First-principles data

sphalerite (ZnS), Hᵢ-Hᵢ associate, charge 0, D2d symmetry; PBEsol at r2SCAN's lattice; bond length H-H (at the defect, 64-site cell, one k-point) 0.771 Å